First-principles data

ClF3 adsorbed on an amorphous Al2O3 surface carrying 7.2 F per nm², coverage 0.90 per nm², intact | r2SCAN+rVV10 (remark: partly dissociated, with a bond stretched by over 18%; one small patch, and a learned potential made the glass; the surface is metastable, as it has a lower form; a bond of the surface opens) | min. d(F–Al), adsorbate F to surface Al 1.78 Å | largest change in Cl-F bond length on adsorption 0.374 Å
F* on Al-terminated Al3Ti(110) (* = surface-bound atom) | rev-vdW-DF2 | minimum bond length from adsorbed-species fluorine to surface aluminum 1.90 Å
fluorine adatom on the (110) face of NiAl with both aluminum and nickel in the terminating layer | rev-vdW-DF2 | minimum bond length from adsorbed-species fluorine to surface aluminum 1.70 Å